First-principles data

crystal; symmetry; case; theory; remark; result
GaN (P63mc) with Mn on 2.78% of the Ga sites (1.2×10²¹ cm⁻³); -; periodic array of neutral dopants, at the undoped r2SCAN lattice, site symmetry 3m, no spin-orbit coupling; r2SCAN; not checked against measurements; "theoretical band centre of the majority-spin Mn d impurity band in the band gap above the VBM 1.03 eV; theoretical lower edge of the majority-spin in-gap Mn d band relative to the VBM 0.84 eV; theoretical top of the spin-majority Mn d states within the gap relative to the valence band maximum 1.29 eV; filling fraction of the majority-spin Mn d state in the bandgap 68 %; Mn weight of the majority-spin Mn d level in the band gap 54 %"
zirconium silicate (ZrSiO4); I4_1/amd; interstitial H paired with interstitial H, charge -1, spin 1/2, about C1 symmetry, nucleus: Zr with 8 O at 2.19 to 2.33 Å and 1 H at 2.31 Å, with the most spin; PBEsol on HSE06 geometries; "hardly checked against measurements for such a metal; this charge is never the stable one; the orbital term is left out, and may be large; the isotropic part lacks core polarization"; b(⁹¹Zr) (axial hf coupling, A∥ = a + 2b) 16.3 MHz
α-quartz silica; P3_221; P on the Si site paired with interstitial H, total spin moment of 1 μB in the +1 charge state and 0 μB in the 0 charge state, with a metastable structure in the +1 charge state; HSE06; one charge is never the lowest (negative U); "(+/0) level relative to the valence band maximum 2.52 eV; (+/0) level's depth below the conduction band minimum 5.30 eV"
Ag(111) (clean surface); -; ordered monolayer of the carboxylic acid C12H24O2 (R-COOH → RCOO* + ½ H2, R = undecyl), 5.56 molecules/nm², 2 per cell; optB88-vdW on rev-vdW-DF2 geometries; not checked against measurements; energy of reaction per attached molecule starting from the unfunctionalised substrate and the gas (negative if downhill) -1.65 eV
zirconium disilicide (ZrSi2); Cmcm; substrate-free layer, 0.73 nm thick, parallel to the (001) plane, 4-atomic-layer-thick film; PBEsol on rescaled r²SCAN geometries; this method missed its lab check on elements' work functions; workfunction ϕ 4.39 eV
V_N carrying 2 extra H atoms near the Si3N4 interface with the polar faces of GaN; -; distance from interface 1 1.4 Å, within GaN, (0001) Ga-face in contact with Si3N4; TASK; "one site in one model; its depth differs with its charge; the same calculation in HSE06 missed its lab check"; energy of the +1/-1 transition level relative to the valence-band edge of GaN 2.99 eV
(Mg, Ti)-codoped Al0.67Sc0.33N in the rocksalt structure (4.17% and 4.17% of cation sites, respectively); -; no applied stress, one SQS realization with cell contents Al28Sc16Ti2Mg2N48; r²SCAN+rVV10; -; "Q_Bader(Al), mean 2.52 e; Q_Bader(Sc), mean 1.89 e; Q_Bader(Mg), mean 1.71 e; Q_Bader(Ti), mean 2.10 e; Q_Bader(N), mean -2.26 e"
zinc-blende SiGe; -; B on the Ge site paired with interstitial F, an ordered alloy, charge -1, spin 1/2, about Cs symmetry, nucleus: B with 4 Si at 2.02 to 2.09 Å, part of the defect, 4.92 Å from the atom with the most spin; HSE06; "this charge is never the stable one; probably depends on the cell's size"; "¹¹B nuclear quadrupole coupling eQV_zz/h -0.40 MHz; electric field gradient asymmetry parameter 0.18; ∫(ρ↑ − ρ↓) dV over the atom's Voronoi cell 0.001 electrons"